LDA gives V3As2Se3 (space group P-62m) (+1.5% shear strain between [0001] and [1-100]) (remark: not the ground state) an electronic density of states near the Fermi level (within about 0.2 eV) of 0.830 states/eV per atom, a spin polarisation in the vicinity of the Fermi level of 40.85 % and a highest spin moment of any atom of 1.183 μB.